PBE+D3(BJ) predicts that W2Mo2S7Se in Cm (+2.4% biaxial strain in the (100) plane) has an effective mass of electrons of 0.68 m_e.

DFT-PBE predicts that α-Sr$_2$CrO$_4$ in I4/mmm has a DOS near E$_F$ (about ±0.2 eV) of 0.395 states/eV per atom, a spin polarization near E$_F$ of 98.60 % and a largest single-site spin moment (m$_{max}$) of 1.581 μB.

DFT-PBEsol gives ordered Sn$_{0.5}$Si$_{0.5}$O$_2$ in I$\bar{4}$m2 (remark: doubtful) a direction-averaged hole mass m$_h$ (harmonic mean) of 2.835 m_e.

DFT-PBE predicts that a two-dimensional crystal of WSSe has a mean distance to the closest neighbouring atom of 2.475 Å, a thickness t measured between outermost atomic centres of 3.318 Å, a length of lattice vector a of 3.238 Å and an average of the 6 shortest interatomic distances from the W site of 2.501 Å.